Simulation summary

Within r2SCAN + SOC, CaTiIrO6 (P-31c) is found to have a magnetocrystalline anisotropy constant of 9.24 MJ/m³ and a magnetocrystalline energy of 6.6 meV per magnetic atom.
The N$_{i}$ defect in orthorhombic magnesium tin nitride (Pna2$_{1}$, #33) was studied in r2SCAN with HSE06 band edges (remark: further charges may be stable), where its (2+/3+) defect level above the top of the valence band equals 0.11 eV.